First-principles data

rVV10 run on Zr2Ti2GeSi (space group #99), +2% biaxial strain in the (001) plane finished: near-Fermi-level density of states (DOS, window half-width ≈ 0.2 eV) = 0.926 states/eV per atom, strain energy = 10.71 meV/atom, ⟨σ∥⟩ (tension positive) = 4.606 GPa
HSE06 run on Ca2Al3Ge (space group #187) finished: near-Fermi-level density of states (DOS, window half-width ≈ 0.2 eV) = 0.349 states/eV per atom
PBEsol+SOC run on GaPd2Cu (space group Fm-3m) finished: near-Fermi-level density of states (DOS, window half-width ≈ 0.2 eV) = 0.440 states/eV per atom
LDA run on Ag4Mg2InGa (space group #123) finished: near-Fermi-level density of states (DOS, window half-width ≈ 0.2 eV) = 0.209 states/eV per atom
rev-vdW-DF2 run on ScTiIr2 (space group #65), on the lattice of ScHfIr2 finished: near-Fermi-level density of states (DOS, window half-width ≈ 0.2 eV) = 0.702 states/eV per atom, average electron speed at the Fermi level = 3.922 10⁵ m/s
HSE06 run on Rh2Sb (space group #225) finished: near-Fermi-level density of states (DOS, window half-width ≈ 0.2 eV) = 0.325 states/eV per atom, average electron speed at the Fermi level = 9.138 10⁵ m/s
WC run on Sc4PdHg (space group #123) finished: near-Fermi-level density of states (DOS, window half-width ≈ 0.2 eV) = 1.486 states/eV per atom
LDA run on Ti2MoPd3Ge3 (space group #38) finished: near-Fermi-level density of states (DOS, window half-width ≈ 0.2 eV) = 0.747 states/eV per atom